DFT results

TASK run on Cs2Mg2PSb (P4mm) finished: electron band mass = 0.40 m_0
DFT (LDA) run on TaWTiRu (F-43m) finished: softest optical mode frequency at q = 0 (negative if unstable) = 162.0 cm⁻¹
rSCAN run on ordered Ge0.25Si0.75 (P-4m2), ε_biax = -0.75% in the (001) plane finished: strain-induced change in total energy = 1.297 meV atom⁻¹, mean in-plane stress σ_∥ (positive = tensile) = -1.352 GPa
PBEsol on HSE06 bands+SOC run on Ca3S2Se (P-3m1) finished: one-third of the trace of the electron mobility tensor at room temperature = 72.05 cm² V⁻¹ s⁻¹, in-plane (basal) electron mobility at room temperature = 72.33 cm² V⁻¹ s⁻¹, μ_e,∥c (300 K) = 71.47 cm² V⁻¹ s⁻¹, p-type carrier mobility at room temperature (orientational average) = 28.80 cm² V⁻¹ s⁻¹, μ_h in the basal plane at room temperature = 35.72 cm² V⁻¹ s⁻¹, hole mobility along the c axis at room temperature = 14.96 cm² V⁻¹ s⁻¹